Calculated properties

1. TiSiC2 (P3m1), under +2% of biaxial strain in the (0001) plane (on the ordered crystal's own axes): hybrid DFT (HSE06) calculated widest gap near the Fermi level 2.057 eV, calculated gap between filled and empty levels 2.057 eV